Calculated properties

With PBE0-D3(BJ)/SMD//B3LYP-D4, we obtain for OH⁻ attack in water that cleaves the Ge–O bond of Ge(OH)3-OSiH3 (a molecular model of SiGe oxide) (microsolvated with 1 extra H2O, 1 mol·L⁻¹ etchant, associative (via adduct)) (remark: this method missed its lab check; with so few waters the barrier may be far off) a ΔG‡(25 °C, largest rise from reactants or any earlier minimum) of 32.4 kJ mol⁻¹ and a log10 of the per-bond transition state theory rate in s⁻¹ at 25 °C in 1 M etchant of 7.1. With PBEsol, we obtain for the band of the bend of OH bonded to Si (the higher in wavenumber of 2 such; one mode per cell) at the reacting site before the step Zn-O-H* + Hf(NMe2)4 → Zn-O-Hf(NMe2)3* + HNMe2 (earlier: ZnMe2 binds at O-H and loses Me as CH4, then H2O replaces the grafted group's Me with OH, releasing CH4) on α-cristobalite SiO2(101) with 4.9 single silanols per nm² (1.6 nm² cell) (remark: such values missed their lab check in r2SCAN+rVV10) a vibrational frequency in the harmonic approximation of 1187 cm-1. Calculations on an O atom (bonded to 2 In and 1 Ga; 3.81 Å from the defect) at an O vacancy holding one H (charge -1; as H on metal; the missing O was bonded to 1 In and 2 Ga; nearest metals Ga at 1.7 Å, In at 1.8 Å, Ga at 2.1 Å, Ga at 3.0 Å and Ga at 3.5 Å) in amorphous InGaZnO_x (In/Ga/Zn molar ratio 2/3/1) with LAK on r2SCAN geometries (remark: such values missed their lab check; a learned potential made the glass; the structure isn't a minimum in HSE06; metals trap two of the electrons, and in HSE06 such forms are almost never as stable as charge +1; includes a lasting rearrangement of the glass) yield a ¹⁷O C_Q of 4.52 MHz. Calculations on the vacancy-vacancy pair (VHf–VO) in monoclinic HfO2 (space group No. 14) (O site type: 3 × Hf at mean 2.08 Å, spin polarization 0 μB at q = 0 and 1 μB at q = -1, metastable minimum used for q = 0) with HSE06 (remark: one charge is never the lowest (negative U); the carrier changes its orbital on the way; one vibration describes it poorly; the host also self-traps holes; such barriers missed their lab check, and real ones can be far lower) yield a classical hole capture barrier at charge -1 from the configuration coordinate diagram of 0.51 eV. Calculations on interstitial Zn in InAlP2 (space group P-4m2) with HSE06 yield a distance between Zn and its nearest neighbor P in the +2 charge state of 2.40 angstrom, a distance between Zn and its nearest neighbor P in the +1 charge state of 2.42 angstrom and a distance between Zn and its nearest neighbor Al in the 0 charge state of 2.53 angstrom. With DLPNO-CCSD(T)/CBS//B3LYP-D4 plus ωB97M-V/SMD solvation, we obtain for the aqueous Si(OSiH3)F2-OSiH3 + F⁻ reaction (Si–O cleavage, SiO2 cluster model) (2 added explicit waters, c(etchant) = 1 mol/L, along the associative path) (remark: this method missed its lab check; the change with temperature is unreliable) a log10 of the per-bond transition state theory rate in s⁻¹ at 80 °C in 1 M etchant of 1.0. With r2SCAN molecular dynamics, we obtain for the recoil ejection of S from the surface of initially clean Cu(110) with 16.7 S atoms added per nm² (single trajectory, topmost S bonded to 4 Cu atoms of the slab and given 5.734 eV of kinetic energy along the outward normal, 0.72 nm² supercell, T = 0 K) a local magnetic moment in the atomic spheres of the S at 129.6 fs of 0.98 Bohr magnetons. Calculations on palladium at an interstitial site (Pd_i) in rhombohedral Sb2Te3 (using elemental reference phases for the atomic chemical potentials) with r2SCAN+rVV10 with HSE06 band edges (remark: an unsure finite-size correction; a lower state may be missing; not checked against measurements) yield a defect formation energy E^f for a mid-gap Fermi level of 0.23 eV and an energetically most favorable charge state, Fermi level halfway between VBM and CBM of 0.00 e. Calculations on a Zn atom (bonded to 4 O; 3.76 Å from the defect) at an O vacancy (charge 0; the missing O was bonded to 1 Ga and 3 Zn; nearest metals Zn at 1.4 Å, Ga at 1.7 Å, Zn at 2.5 Å, Zn at 2.7 Å and Zn at 2.8 Å) in amorphous Ga-Zn oxide (Ga:Zn = 1:2) with r2SCAN (remark: such values missed their lab check; a learned potential made the glass) yield a QCC C_Q for Zn-67 of 17.6 MHz and an EFG asymmetry parameter η of 0.68. Calculations on F on O's site next to F on O's site in cubic Y2O3 (space group Ia-3) (charge -1, spin 1/2, about C1 symmetry, nucleus: O with 4 Y at 2.22 to 2.28 Å, 3.97 Å from the atom with the most spin) with r2SCAN on HSE06 geometries (remark: in a test radical the isotropic part was over 25% off the all-electron value) yield a ¹⁷O isotropic hyperfine coupling constant of -16.1 MHz and a ¹⁷O dipolar hyperfine coupling T (A∥ = a_iso + 2T) of -3.82 MHz. Calculations on interstitial Sb in amorphous TaB2 (starting positions at the largest voids, after relaxation, mean over sites) with PBEsol on r2SCAN geometries (remark: the same calculation in r2SCAN missed its lab check; a learned potential made the glass; other atoms move most in some hops; single hops understate the barrier to diffusion) yield a migration barrier of the lowest-energy single hop, relative to its starting site of 2.84 eV and a solution energy at the saddle point of the lowest-barrier hop, relative to bulk Sb of 6.20 eV. Calculations on GaAs (space group F-43m) doped with 3.4×10²⁰ cm⁻³ Y occupying 1.56% of the Ga sublattice (periodic charge-neutral doping, pristine r2SCAN lattice constants, SOC not included) with LAK on r2SCAN geometries (remark: not checked against measurements) yield a ΔE_VBM (doped minus undoped, host cores aligned) of -0.027 eV, a band-unfolding weight of the VBM state of 99 %, an Y contribution to the valence band maximum of 1.6 %, a change in CBM energy due to doping, with the host atom cores as reference of 0.011 eV, a remaining spectral weight at the bottom of the conduction band of 95 % and an Y character of the CBM of 0.1 %. Calculations on the sulfur-sulfur pair (SC–SC) in 4H-SiC (space group No. 186) (4H polytype, charge 0, on the C site with 4 Si at 1.89 Å and the C site with 4 Si at 1.88 to 1.90 Å, atom: S with 4 Si at 2.12 to 2.43 Å, part of the defect) with HSE06 ΔSCF on r2SCAN geometries (remark: such values missed their lab check, which had only other elements) yield a ΔEB(S 2p) relative to S_C (q = +2) of -1.54 eV. With rev-vdW-DF2, we obtain for SiH2Cl2 on Ni/Si-terminated NiSi(111) with 2.6 preadsorbed PF3 per nm² (A = 1.16 nm²) (remark: this method missed its lab check on clean surfaces) an adsorption energy E_ads (negative = bound) of -0.36 eV and a weakening of adsorption relative to the clean surface (positive if weaker) of 0.04 eV. Calculations on 4H-SiC (P63mc) with N on 0.781% of the Si sites (3.8×10²⁰ cm⁻³) (periodic array of neutral dopants, site beside 4 C (quasi-cubic), at the undoped r2SCAN lattice, site symmetry m, no spin-orbit coupling) with TASK on r2SCAN geometries (remark: not checked against measurements; another form is close in energy, and other methods may prefer it; one dopant per cell can't show mixed charge states) yield a number of free carriers per dopant atom in the host bands of 0.00. Calculations on Pt(MeCp)Me3 adsorbed on bare Si(100), with buckled dimers (p(2×2)) (coverage 0.85 per nm², intact) with r2SCAN+rVV10 (remark: partly dissociated, with a bond stretched by over 18%; at best metastable, as a reacted form is lower in r2SCAN+rVV10) yield a surface distortion energy of 0.49 eV, an E_def(adsorbate) of 4.15 eV, an interaction energy between the deformed adsorbate and the deformed surface of -7.52 eV and a non-local van der Waals contribution to the adsorption energy of -0.61 eV. Calculations on the iron-nitrogen pair (Fe_Ga–N_i) in GaN (charge 0, spin 2, about Cs symmetry, nucleus: Ga with 4 N at 1.86 to 1.92 Å, 3.49 Å from the atom with the most spin) with r2SCAN on HSE06 geometries (remark: the isotropic part lacks core polarization; in a test radical the isotropic part was over 25% off the all-electron value) yield an A_iso(⁶⁹Ga) of -15.1 MHz and an axial hyperfine coupling constant b of ⁶⁹Ga (with A∥ = a + 2b) of -1.54 MHz. With LAK on r2SCAN geometries, we obtain for a Ga atom (bonded to 5 O; to 4 O without the defect; 2.38 Å from the defect) at interstitial H (charge -1; as a hydroxyl; nearest metals Ga at 2.4 Å, Ga at 2.7 Å, Ga at 2.7 Å, In at 2.7 Å and In at 2.8 Å) in amorphous InGaZnO_x (In/Ga/Zn molar ratio 1/3/2) (remark: such values missed their lab check; a learned potential made the glass; metals trap two of the electrons, and in HSE06 such forms are almost never as stable as charge +1) a ⁷¹Ga quadrupolar coupling constant C_Q of -12.2 MHz. With LAK with a full core hole on r2SCAN geometries, we obtain for an O atom (neighbours Ga at 1.81 Å (which has 4 O), Zn at 2.03 Å (4 O), In at 2.12 Å (6 O)) in amorphous In-Ga-Zn oxide (In:Ga:Zn = 1:4:1) (defect-free, quenched sample 6, 1 eV broadening, energy scale calibrated to ZnO's measured peak) (remark: such values missed their lab check; a learned potential made the glass) an O K-edge absorption onset at a cross section of 0.25 Mb of 531.84 eV, an absorption-weighted mean photon energy ⟨E⟩ at the O K edge from 528 to 548 eV of 538.41 eV, a 1st peak energy in O K-XANES (of 2 peaks) of 533.4 eV and an O K-edge absorption peak energy (2nd of 2 peaks) of 537.9 eV. With r2SCAN+rVV10//rev-vdW-DF2, we obtain for H adatom on Rh(211) with a preadsorbed methylcyclopentadienyl coverage of 2.2 nm⁻² (A = 1.78 nm²) (remark: the same calculation in rev-vdW-DF2 missed its lab check on clean surfaces; the slab's lower magnetic state isn't used) a reaction energy of formation from gaseous H2 of -0.61 eV. Calculations on Ge(111), with one H on each top Ge atom, after adsorbing 0.8 HF per nm² (1.25 nm² cell) with r2SCAN+rVV10 (remark: a rebuilt layer, which a real surface needn't reach) yield a mean QTAIM (Bader) atomic charge in the starting surface, surface Ge subsequently bonded to 1 added F of 0.00 e, a final-state mean Bader charge of surface germanium bonded to 1 added F of 0.67 e, an average backbond length to Ge before the modification for surface Ge bound to 1 of the added F (intact backbonds only) of 2.438 angstrom and a dbb(Ge–Ge), mean over intact back bonds, after modification, surface Ge bonded to 1 added F of 2.468 angstrom. With HSE06 ΔSCF on r2SCAN geometries, we obtain for the magnesium-lithium pair (Mg_Ga–Li_i) in GaAs (charge 0, atom: Mg with 4 As at 2.52 to 2.60 Å and 1 Li at 2.89 Å, part of the defect) (remark: such values missed their lab check, which had only other elements; one k-point can split like atoms by about 0.3 eV; the frozen core may make Mg's shifts 10 to 20% too large) a ΔEB(Mg 2p) relative to Mg_Ga (q = -1) of 0.37 eV. With optB88-vdW//rev-vdW-DF2, we obtain for the step in which adsorbed cyclo[CCHCHCHCHCH] gives up H to the Si/Ti-terminated TiSi2(131) surface of the C54 phase (axes a < b < c), leaving cyclo[CCCHCHCHCH]* (remark: not checked against measurements) an energy change of the surface reaction, each species adsorbed on its own of 0.18 eV. Calculations on an O atom (bonded to 3 Ga; 2.23 Å from the defect) at an O vacancy (charge +2; the missing O was bonded to 3 Ga; nearest metals Ga at 2.2 Å, Ga at 2.5 Å, Ga at 2.5 Å, Ga at 3.0 Å and Ga at 3.6 Å) in amorphous Ga2O3 with HSE06 on r2SCAN geometries (remark: such values missed their lab check; a learned potential made the glass) yield a ¹⁷O C_Q of 6.96 MHz.